In_2 on clean RuAl(110), most stable structure located, not reacted with the substrate by r²SCAN+rVV10 (remark: this method missed its lab check; the program warned about an electronic state; the slab's magnetism may be an artefact) -> binding energy per atom against isolated adatoms (positive if bound) 0.03 eV, energy to detach one atom as an isolated adatom 0.06 eV, binding energy per atom against free atoms (positive if bound) 3.55 eV
Zn_2 on clean GaAs(110), most stable structure located, not reacted with the substrate by PBEsol (remark: the same calculation in r2SCAN+rVV10 missed its lab check) -> binding energy per atom against isolated adatoms (positive if bound) -0.04 eV, energy to detach one atom as an isolated adatom -0.08 eV, energy per atom relative to the bulk metal 0.66 eV, binding energy per atom against free atoms (positive if bound) 0.93 eV
Mg_2/β-Si3N4(0001) (bare surface), most stable structure located, not reacted with the substrate by rev-vdW-DF2 (remark: the same calculation in r2SCAN+rVV10 missed its lab check; the intact adatom is only metastable; a cluster changed between flat and heaped in this method; the surface is metastable, as it has a lower form) -> binding energy per atom against isolated adatoms (positive if bound) 0.07 eV, energy to detach one atom as an isolated adatom 0.15 eV
Ni_2 cluster on Si(111):H with each top-layer Si atom bonded to one H, energetically lowest form found, including reactive binding to the surface by PBEsol (remark: the same calculation in r2SCAN+rVV10 missed its lab check; an atom lies within the surface; the lowest form lies wholly beneath the top layer; includes the cost of raising sunken adatoms to the surface; it reacts with the surface, and a lower structure may well be missing) -> binding energy per atom against isolated adatoms (positive if bound) 0.07 eV
Mg_6 cluster on α-cristobalite SiO2(101) functionalized with F at 4.9 per nm², most stable structure located, not reacted with the substrate by r²SCAN+rVV10 (remark: this method missed its lab check) -> binding energy per atom against isolated adatoms (positive if bound) 0.42 eV, energy to detach one atom as an isolated adatom 0.54 eV, energy per atom relative to the bulk metal 1.27 eV, binding energy per atom against free atoms (positive if bound) 0.54 eV, energy to split into adsorbed clusters of 4 and 2 atoms 0.84 eV, energy to split into adsorbed clusters of 3 and 3 atoms 1.43 eV